DFT results

We ran ωB97X-D3(BJ) on the product-side complex on the gas-phase ligand-exchange pathway from SnCl2 + Ga(CH3)3 to Sn(CH3)Cl + Ga(CH3)2Cl (multiplicity: singlet) and found that its Ga–Cl distance (bond formed in the reaction) is 2.37 Å and its Mayer bond order of the Ga–Cl bond formed in the reaction is 0.52.